Simulation summary

Calculations on Ta2MoZn (Fm-3m) with WC yield a computed band gap of 0.0 eV. Calculations on Ni2PtPd (C2/m) with DFT (PBE) yield a computed band gap of 0.0 eV. With GW (G₀W₀@PBE), we obtain for SnGe3Se4 (Pm) a computed band gap of 0.8 eV. Calculations on PdCoOS (R3m) (+2% biaxial strain in the (11-20) plane) with WC yield a computed band gap of 0.0 eV.